* Sr<sub>2</sub>AuBi (Fm-3m, cubic): r2SCAN+rVV10 V/N 30.9 Å^3/atom
* RbCrHfF<sub>7</sub> (Cmcm, orthorhombic): r2SCAN+U ρ<sub>calc</sub> 4.91 g cm⁻³, ΔE vs. competing phases 19 meV atom⁻¹